Computed values

1. cubic Mn2RuSn (F-43m, No. 216), -1.5% biaxial strain in the (111) plane: SevenNet-l3i5 (machine-learned potential) cell volume per atom 15.3 A^3/atom